{"compound": "CaMg2N2", "space_group": "P-3m1", "system": "(10-11) surface, ending in Mg over N, from the bulk band edges", "method": "r2SCAN meta-GGA", "ionisation energy [eV]": 3.20}
{"compound": "BiLiO2", "space_group": "P4/nmm", "method": "r2SCAN+rVV10", "theoretical min. direct gap (incl. SOC) [eV]": 0.99}
{"compound": "CuMg4Rh(101) slab", "space_group": "I422", "system": "terminated by Mg over Rh", "method": "r2SCAN meta-GGA", "work function φ [eV]": 3.74}
{"compound": "Li2O2 (dilithium peroxide)", "space_group": "C2/m", "system": "substitutional N impurity at the O site (NO), chemical potentials set by the host's decomposition products", "method": "r2SCAN with HSE06 band edges", "midgap formation energy [eV]": 3.63}